Na2MnGeS4 [I-42m], -2.4% biaxial strain in the (110) plane; LDA; maximum spin magnetic moment on a single atom: 4.522 Bohr magnetons
Cs₂CoSiO₄ [Cmc2₁], spins ferromagnetic; PBE+U; maximum spin magnetic moment on a single atom: 2.572 Bohr magnetons
antifluorite potassium hexabromorhenate, -2% biaxial strain in the (111) plane; optB86b-vdW (remark: not the ground state); maximum spin magnetic moment on a single atom: 2.342 Bohr magnetons
Na₆Li₂Ni₅O₁₀ [Cm]; PBE+U; maximum spin magnetic moment on a single atom: 1.080 Bohr magnetons
CaFeF₅ [P2₁/c]; PBE+U; maximum spin magnetic moment on a single atom: 4.430 Bohr magnetons
Zr₂WVO₈ [Cmmm], -1.5% biaxial strain in the (001) plane; HSE06; maximum spin magnetic moment on a single atom: 2.330 Bohr magnetons
CdCoSe₂ [Cm]; LDA; maximum spin magnetic moment on a single atom: 1.745 Bohr magnetons
CrVO₃ [R32]; PBE0; maximum spin magnetic moment on a single atom: 2.840 Bohr magnetons
Co₁₁ZnO₁₆ [P4̄m2]; PBE+U; maximum spin magnetic moment on a single atom: 2.650 Bohr magnetons
TaVO4 [P-421m]; PBEsol (remark: doubtful); maximum spin magnetic moment on a single atom: 1.726 Bohr magnetons
CuAlSn₂O₆ [Pmm2]; r2SCAN; maximum spin magnetic moment on a single atom: 0.126 Bohr magnetons
Ti₃VO₈ [C222]; PBEsol+U; maximum spin magnetic moment on a single atom: 1.038 Bohr magnetons
TiVO₃ [R3̄], -1% biaxial strain in the (0001) plane; PBE (remark: not the ground state); maximum spin magnetic moment on a single atom: 1.398 Bohr magnetons; elastic strain energy: 2.094 meV atom⁻¹; mean in-plane normal stress in the tension-positive convention: -3.051 GPa
R-phase bismuth ferrite; PBE; maximum spin magnetic moment on a single atom: 3.701 Bohr magnetons [measured: ordered moment = 3.75 μB (R3c, for Fe)]
CdMn₂SiO₆ [P3̄m1]; PBEsol (remark: not the ground state); maximum spin magnetic moment on a single atom: 2.974 Bohr magnetons
YCrSnO₅ [P1̄]; PBE+U; maximum spin magnetic moment on a single atom: 1.120 Bohr magnetons
CdMnPI [Cm], -1% biaxial strain in the (001) plane; PBEsol; maximum spin magnetic moment on a single atom: 3.184 Bohr magnetons; elastic strain energy: 0.751 meV atom⁻¹; mean in-plane normal stress in the tension-positive convention: -0.518 GPa
AgFeMn₂O₆ [R3]; r2SCAN; maximum spin magnetic moment on a single atom: 3.701 Bohr magnetons
MgGdGa [P-62m]; r2SCAN; maximum spin magnetic moment on a single atom: 7.093 Bohr magnetons
Mn₂Ta₂O₇ [Fd3̄m]; PW91+U (remark: not the ground state); maximum spin magnetic moment on a single atom: 4.702 Bohr magnetons
RbK2Mn2F7 [I4/mmm], +1.5% biaxial strain in the (001) plane; PBE0 (remark: not the ground state); maximum spin magnetic moment on a single atom: 4.231 Bohr magnetons
Sr2GeMnO6 [P-3m1]; PBE+U (remark: not the ground state); maximum spin magnetic moment on a single atom: 2.881 Bohr magnetons
Sm₂Hf₂O₇ [Fd3̄m]; PBE; maximum spin magnetic moment on a single atom: 4.973 Bohr magnetons
Fe₂IrPd [P4/mmm], +0.8% biaxial strain in the (001) plane; r2SCAN; maximum spin magnetic moment on a single atom: 3.275 Bohr magnetons
Cs4HgNi3F12 [R-3m]; PBE; maximum spin magnetic moment on a single atom: 1.706 Bohr magnetons
Li₄CrMnO₆ [C2/c]; r2SCAN; maximum spin magnetic moment on a single atom: 2.890 Bohr magnetons
BaCr₂Nb₂O₉ [Cmc2₁]; PBE+U; maximum spin magnetic moment on a single atom: 2.990 Bohr magnetons
Li₂Fe₃SbO₈ [Cc]; PBE+U; maximum spin magnetic moment on a single atom: 4.290 Bohr magnetons
HgCoAs2O7 [C2/c]; PBE+U; maximum spin magnetic moment on a single atom: 2.720 Bohr magnetons
CdMnSe₂ [P3m1]; PBE+U; maximum spin magnetic moment on a single atom: 4.460 Bohr magnetons
Co2InAsO6 [R3]; PBE+U; maximum spin magnetic moment on a single atom: 2.690 Bohr magnetons
LiTl2CrF6 [Fm-3m]; PBE+U; maximum spin magnetic moment on a single atom: 2.910 Bohr magnetons